Computed values

Compound; Space group; System; Method; Remark; Result
Cs2AuH5; I4mm; -; PBEsol+D3; -; ΘD (elastic) 129.4 K
ZnCuAuBa; #160; -; DFT-r2SCAN; -; "volumetric mass density 7.992 g/cm³; mean nearest-neighbor separation 2.748 Å; lattice parameter along the a axis 4.451 Å; c-axis length 16.83 Å; ⟨d⟩ from the Au site to its 6 NNs 2.667 Å"
Ba4Cl3FAt4; I-42m; -; SCAN+rVV10; -; E_form -2.7 eV/atom
WZr2Si6; #21; on the lattice of Ta2WSi6; SevenNet-0 (machine-learned potential); without LO-TO splitting; ω_max(Γ) 425 cm-1
YMg2Sr; #225; -; DFT-PBEsol; -; electron-phonon resistivity at 300 K 43 μΩ-cm
BiLi2IO6; #225; -; DFT-PBEsol; -; electron effective mass m* 0.28 m_0
PdSrP; #109; -1.5% uniaxial strain along [100]; PBEsol+DMFT; -; calculated electronic band gap 0.0 eV
BeK2GeTe4; #82; -; DFT-PBEsol; -; E_form -0.5 eV/atom
CdSnSe2; #186; -; r2SCAN+rVV10; -; E_form -0.5 eV/atom
NbTa2W3; P-3m1; -; DFT-PBEsol; -; E_form -0.1 eV/atom
ordered Y2Co2In0.5Ga0.5; #12; -; DFT-HSE06; doubtful: it relaxed to a cell whose proportions differ from the given one's by over 8%; volume per atom 21 Å³ per atom
K4Na2PBi; #187; -; DFT-PBEsol; -; E_form -0.3 eV/atom